Q: What does r2SCAN give for AsIrLa in P6_3/mmc?
A: The nearest-neighbour Ir–As distance is 2.46 Å and the nearest-neighbour La–Ir distance is 3.25 Å.

Task: estimate the r2SCAN result for AgMg2Sc2 in I4/mmm.
Answer: ε_2 at 3 eV excluding the intraband (Drude) term 11 and ε_2 at 5 eV excluding the intraband (Drude) term 5.1